First-principles data

According to r2SCAN, Li$_4$RuIrO$_6$ (C2) has a cell volume per atom of 9 Å3/atom.

According to r²SCAN+rVV10, Ag$_3$MgCl$_8$ (C2/m) has a principal EFG component V$_{zz}$ at the Mg site of 1.29 ×10²¹ V/m², a η of the EFG at Mg of 0.30, a magnitude of the Mg quadrupole coupling constant of 6.22 MHz and a Mg NQR frequency ν$_{NQR}$ (highest line) of 1.83 MHz.

According to r²SCAN+rVV10, C$_8$H$_8$Br$_2$CdN$_2$S$_2$ (P$\bar{1}$) has a principal EFG component V$_{zz}$ at the Cd site of -4.86 ×10²¹ V/m² and a η of the EFG at Cd of 0.29.

At the r²SCAN+rVV10 level, Sr$_6$PdPt (Amm2) shows a PDOS(E$_F$) of strontium 4d orbitals per eV per atom of Sr of 0.42, a PDOS(E$_F$) of palladium 4d orbitals per eV per atom of Pd of 0.051 and a PDOS(E$_F$) of platinum 5d orbitals per eV per atom of Pt of 0.066.

According to r2SCAN, La$_5$Sn$_2$As (I4/mcm) has a resistivity × MFP, worst axis of 41.1 ×10⁻¹⁶ Ω m² and a current spin polarization of 24 %.

According to r²SCAN shifted to the HSE06 gap, SrMg$_2$(AsO$_4$)$_2$ (P$\bar{1}$) has a direct absorption edge (α = 1 μm⁻¹) of 5.79 eV, a theoretical offset of the absorption onset above the band gap of 0.13 eV, a direct absorption edge (α = 10 μm⁻¹) of 6.77 eV, a 589 nm absorption coefficient due to k-conserving transitions of 0.00 per μm and a η$_{max}$ of an ideal 0.5 μm thick solar cell (direct transitions only) of 0.0 %.

According to r2SCAN, Y$_2$ZrInC (P4/mmm) has a T$_{vis}$ of a 10 nm film of 18 %, a width of the photon-energy range with hyperbolic dispersion of 0.00 eV and a mean imaginary dielectric constant ε₂ due to interband transitions at wavelengths of 800 to 2500 nm of 6.5.

At the r2SCAN level, Sc$_4$AlC$_2$Bi (P$\bar{6}$m2) shows a modulus of elasticity in shear of 60.8 GPa, a Young's modulus (Y) of 150 GPa, a Poisson ratio of 0.24, a crystallographic density D$_x$ of 5.00 g/cm3, a hydrostatic bulk modulus of 94.8 GPa and an A^U of 0.14.

At the r²SCAN+rVV10 level, Mn2TiSe6 (C2/m) shows a bulk-to-shear modulus ratio of 1.92, a P-wave velocity V$_P$ of 3.25 km s⁻¹, a shear-wave speed c$_s$ of 1.80 km s⁻¹, a Debye velocity of 2.01 km s⁻¹, a Debye temperature θ$_D$ of 214 K and a lower limit of lattice thermal conductivity of 0.49 W/(m K).

At the r2SCAN level, In$_5$GaSn$_4$ (P4/mmm) shows a theoretical band gap including spin-orbit coupling of 0.00 eV.

At the r2SCAN level, Ti$_2$RuIr (P4/mmm) shows a principal EFG component V$_{zz}$ at the Ti site of 0.55 ×10²¹ V/m², a η of the EFG at Ti of 0.82, a magnitude of the Ti quadrupole coupling constant of 3.31 MHz, a Ti NQR frequency ν$_{NQR}$ (highest line) of 0.658 MHz, a principal EFG component V$_{zz}$ at the Ru site of 2.10 ×10²¹ V/m² and a η of the EFG at Ru of 0.00.

At the r2SCAN level, BaSrPd$_2$In$_4$ (Amm2) (remark: metallic, and in good metals electrons carry most of the heat) shows a carrier thermal conductivity at 300 K according to the Wiedemann–Franz law of 27 W/(m K), a bulk-to-shear modulus ratio of 2.01, a P-wave velocity V$_P$ of 3.28 km s⁻¹, a shear-wave speed c$_s$ of 1.79 km s⁻¹, a Debye velocity of 2.00 km s⁻¹, a Debye temperature θ$_D$ of 201 K and a lower limit of lattice thermal conductivity of 0.44 W/(m K).